According to r2SCAN meta-GGA, the (10-1) surface of Ac2Ge2O7 [P21/c] has a specific surface energy of 0.67 J m-2.

According to r²SCAN+rVV10, for the best-conducting or the mean polarisation, tantalum monoarsenide [P-6m2] (wavelength: 1240, thickness: 10) (remark: above a zero of ε1 at 0.33 eV that is too damped to count) has a lowest plasmon excitation energy (polarization-averaged or polarized along the best-conducting direction) of 21.19 eV.

At the r²SCAN, from the Fermi surface level, PbP [Pmma] shows a ⟨ω_p⟩ of 5.44 eV.

At the r2SCAN meta-GGA level, copper aluminium disulphide [Pna21] shows a D_calc of 3.49 g/cm³ and an energy relative to competing phases of 7 meV per atom. Experimentally, CuAlS2 (chalcopyrite, I-42d) has a density of 3.47 g/cm³.

According to r²SCAN+rVV10, MgBa3Te2S3 [P63/mcm] has a modulus of rigidity of 17 GPa and a modulus of elasticity in tension of 44 GPa.

According to Meep, on r²SCAN with the gap of HSE06, AgCaI3 [C2/m] has a wire-grid extinction ratio (ER) at λ = 193 nm of 39.2 dB and a pass-axis transmittance of the wire grid at 193 nm of 29 %.

At the HSE06 hybrid DFT level, AlSrGeBO6 [P21/c] shows a calculated smallest direct gap of 5.99 eV.

According to r2SCAN meta-GGA, Ti3Ba3H2O7 [P4/mmm] has a formation energy from the elements of -2.79 eV per atom.

According to r²SCAN+U, PtFeAgO4 [P2/m] has a bulk modulus K of 85 GPa.

According to r2SCAN meta-GGA, the (10-11) face of NbTi2H7 [P-3m1] has a vacuum work function of 4.07 eV.

At the r²SCAN+rVV10 level, Y5LaTe4 [R-3m] shows an atomic volume of 31.3 Å³ per atom.

According to phonons at Γ and the response to a field (r²SCAN+U), TlCuO [I41/a] (temperature: 900, bands: hse06, carriers: electrons, doping: 19) has a relative permittivity ε_r (static, AMSET input) of 12.7 and an effective polar optical phonon energy of 18 meV.

According to r²SCAN+U, Bi2MnTiO6 [R3] has a formation energy from the elements of -2.09 eV per atom.

According to r2SCAN meta-GGA, Ta2ScC3 [Immm] has a D_calc of 10.77 g/cm³, an energy relative to competing phases of -10 meV per atom, an atomization energy per atom of 7.96 eV per atom and an electronic density of states at the Fermi level N(E_F) of 0.23 per eV per atom.

At the r²SCAN+rVV10 level, the (103) surface of HgZn3Sb8 [P21] (remark: perhaps lowered by a distortion) shows a specific surface energy of 0.51 J m-2.

According to r2SCAN meta-GGA, Ta3TiC4 [Pm-3m] has a bulk modulus K of 323 GPa.

At the r2SCAN meta-GGA level, Ir3AgO8 [C2/m] (non-spin-polarized) shows a D_calc of 10.23 g/cm³, an atomization energy per atom of 4.62 eV per atom and an electronic density of states at the Fermi level N(E_F) of 0.675 per eV per atom.

At the r2SCAN meta-GGA level, ordered SrSnV2W0.5Mo0.5O11 [P1] shows a modulus of rigidity of 28 GPa and a modulus of elasticity in tension of 74 GPa.

At the r²SCAN+rVV10 level, NaPtSeS [C2/m] shows a modulus of rigidity of 34 GPa and a modulus of elasticity in tension of 81 GPa.

According to r²SCAN+U with independent particles and r²SCAN+U's gap, where absorption reaches 1 per μm, dititanium trioxide [Pbca] has a photon energy at α = 1 × 10⁴ cm⁻¹ of 1.26 eV.

At the r2SCAN meta-GGA level, Nb2HfC2 [Immm] shows a D_calc of 9.28 g/cm³, an energy relative to competing phases of 45 meV per atom, an atomization energy per atom of 7.63 eV per atom and an electronic density of states at the Fermi level N(E_F) of 0.27 per eV per atom.

At the r2SCAN meta-GGA level, NbTiCN [R3m] shows a D_calc of 6.64 g/cm³, an energy relative to competing phases of 75 meV per atom, an atomization energy per atom of 7.10 eV per atom and an electronic density of states at the Fermi level N(E_F) of 0.33 per eV per atom.

According to r2SCAN meta-GGA, GeSiO4 [Cmmm] (temperature: 300, grain: 20) has a lattice thermal conductivity along the c axis at 300 K (BTE, r2SCAN) of 70.01 W/mK.

According to HSE06+D3, Ga5AsTe4 [R3m] has a calculated smallest direct gap of 1.39 eV, a D_calc of 5.67 g/cm³ and an energy relative to competing phases of 18 meV per atom.